Within HISS, HgBa2 (space group I4/mmm) is found to have a computed energy band gap of 0.00 eV. Within HSE, GeSi3C3Sn (space group Cm) is found to have a computed energy band gap of 0.56 eV. Within SCAN, PdTa (space group P4/nmm) (uniaxial [100] strain of +1.6%, laterally clamped) is found to have a computed energy band gap of 0.00 eV. Within GFN1-xTB (tight binding), B2NP (space group P3m1) (+2% (10-10) biaxial strain) is found to have a computed energy band gap of 0.74 eV. Within HISS, Sn3AlLu2O6 (space group C2/m) (constrained to the Lu2ScSn3O6 lattice) is found to have a computed energy band gap of 0.00 eV. When CuYOSe (P4/nmm) at ambient pressure is measured, the optical gap is 2.58 eV (polycrystal, bulk sample). Within HSE, CuYOSe (space group P4/nmm) (at 10 gigapascals) is found to have a computed energy band gap of 2.90 eV. Within r2SCAN+SOC, TaMoS3Te (space group P3m1) (+1% biaxial strain in the (0001) plane) is found to have a computed energy band gap of 0.00 eV. Si5Sn (space group I-4m2) was studied in HSE, where its computed energy band gap equals 0.87 eV.